Calculations on the trigonal C2 K2 Pt1 (11-20) surface in P-3m1 (10.4 Å film) with PBE yield a CBM depth below vacuum of 1.63 eV.
Experimentally, MnO2 (β, P42/mnm) has an electron affinity of 5.29 eV (pyrolytic, high vacuum after heat treatment). Calculations on the (001) surface of β-MnO2 in P42/mnm (5.7 Å film) with PW91 (remark: not the ground state) yield a CBM depth below vacuum of 5.56 eV.
With HSE06@PBE, we obtain for the trigonal ordered Cd0.5Mg0.5S0.5Te0.5 (11-20) surface in P3m1 (8.6 Å film) a CBM depth below vacuum of 3.65 eV.
With LDA, we obtain for the (11-20) surface of ScHgGaO4 in R3m (5.0 Å film) a CBM depth below vacuum of 4.68 eV.
In experiments on Bi2Te3 (R-3m), the electron affinity is 5.2 eV. Calculations on an atomically thin sheet of rhombohedral bismuth telluride (2 layers) with LDA yield a CBM depth below vacuum of 4.53 eV.
Calculations on a (110) surface slab of InAs (indium arsenide) (about 11 Å thick) with PBEsol yield a CBM depth below vacuum of 4.25 eV.
Calculations on an atomically thin sheet of monoclinic Se6 Sn2 Zr1 in C2/m (2 layers) with rev-vdW-DF2 yield a CBM depth below vacuum of 5.84 eV.
Calculations on the tetragonal germanium dioxide (100) surface (8.8 Å film) with RPBE yield a CBM depth below vacuum of 5.83 eV.
With PBEsol, we obtain for the monoclinic Ge2 N2 O1 (010) surface in Cc (10.8 Å film) a CBM depth below vacuum of 4.74 eV.
Experiment gives PbTe (cubic, Fm-3m) an electron affinity of 4.6 eV (298 K). With HSE06, we obtain for the rocksalt lead telluride (001) surface (12.9 Å film) a CBM depth below vacuum of 3.34 eV.
Calculations on the (001) surface of LaLuO3 in Pnma (11.6 Å film) with PBE yield a CBM depth below vacuum of 1.90 eV.
With PBE+D3(BJ), we obtain for an atomically thin sheet of monoclinic ordered W0.5Mo0.5S2 in Pm (2 layers) (remark: doubtful) a CBM depth below vacuum of 4.16 eV.
With r2SCAN, we obtain for the (11-20) surface of trigonal MgSiN2 (magnesium silicon nitride) in P3m1 (6.2 Å film) a CBM depth below vacuum of 2.91 eV.
In experiments on SnO2 (P42/mnm), the electron affinity is 4.8 eV. With HSE06@PBE, we obtain for the columbite-type tin dioxide (100) surface (9.5 Å film) a CBM depth below vacuum of 6.53 eV.
With PBE, we obtain for the (100) surface of InGaSeTe in C2 (8.4 Å film) a CBM depth below vacuum of 4.01 eV.
Experiment gives CdTe (zinc blende, F-43m) an electron affinity of 4.28 eV (300 K). With RPBE+D3, we obtain for the wurtzite cadmium telluride (11-20) surface in P63mc (14.0 Å film) a CBM depth below vacuum of 3.90 eV.
With PBE+D3(BJ), we obtain for an atomically thin sheet of monoclinic Ga1 In5 S1 Se5 in Cm (1 layer) (remark: doubtful) a CBM depth below vacuum of 4.24 eV.
With optB88-vdW, we obtain for the rhombohedral ordered Cd0.5Zn0.5Se0.5Te0.5 (11-20) surface in R3m (4.3 Å film) a CBM depth below vacuum of 3.63 eV.
Calculations on the orthorhombic calcium titanate (001) surface (8.0 Å film) with PBE yield a CBM depth below vacuum of 3.90 eV.
Calculations on the rhombohedral ordered Hg0.8Zn0.2Se (11-20) surface in R3m (4.3 Å film) with PBEsol yield a CBM depth below vacuum of 4.13 eV.
With PBEsol, we obtain for an atomically thin sheet of Pt1 Se4 Sn1 a CBM depth below vacuum of 4.71 eV.
Calculations on an atomically thin sheet of monoclinic Bi1 Sb1 Te3 in Cm (1 layer) with PBE+D3(BJ) yield a CBM depth below vacuum of 4.25 eV.
With LDA, we obtain for the (11-20) surface of In2CS in P3m1 (5.7 Å film) a CBM depth below vacuum of 4.95 eV.
In experiments on CdSe (P63mc), the electron affinity is 4.95 eV (approximate value). Calculations on the sphalerite-type cadmium selenide (110) surface (8.6 Å film) with PBE+D3(BJ) yield a CBM depth below vacuum of 4.26 eV.
With optB88-vdW, we obtain for an atomically thin sheet of monoclinic S4 Se2 W3 in Cm (2 layers) (remark: doubtful) a CBM depth below vacuum of 3.59 eV.
With WC, we obtain for a (001) surface slab of ScN (scandium nitride) (about 11 Å thick, with Al for the outermost Sc) a CBM depth below vacuum of 5.16 eV.
With PBE0@PBE, we obtain for an atomically thin sheet of ordered Sb2Te1.75S1.25 (remark: doubtful) a CBM depth below vacuum of 3.81 eV.
With r2SCAN+D3(BJ)-ATM, we obtain for the hexagonal C1 F1 K1 O3 Sr1 (11-20) surface in P-6m2 (10.5 Å film) a CBM depth below vacuum of 1.41 eV.
Calculations on the vacancy-ordered double perovskite cesium tellurium chloride (111) surface (18.1 Å film) with HSE06@PBE yield a CBM depth below vacuum of 3.07 eV.
With r2SCAN, we obtain for the (010) surface of orthorhombic CsO (cesium peroxide) in Immm (9.5 Å film) a CBM depth below vacuum of 0.79 eV.
With PBE+D3, we obtain for the (0001) surface of alpha-quartz BeF2 in P3121 (8.8 Å film) a CBM depth below vacuum of 2.47 eV.
In experiments on Nb2O5 (phase not stated), the electron affinity is 4.33 eV. Calculations on the (010) surface of Nb2O5 in Pmmn (19.3 Å film) with LDA yield a CBM depth below vacuum of 5.14 eV.